Computed values

PET-MAD-S 1.6+D3(BJ) (machine-learned potential) predicts that Hf3SnO8 in Amm2 (+2.4% biaxial strain in the (001) plane) has a cell volume per atom of 11.6 Å3/atom.